DFT results

DFT-r2SCAN run on orthorhombic CCa3O14S3 in C222, orthorhombic finished: magnetic moment = 0.0 μB per atom
DFT-r2SCAN run on LiAlO2 in C2/m finished: shear elastic modulus = 133 GPa, modulus of elasticity = 320 GPa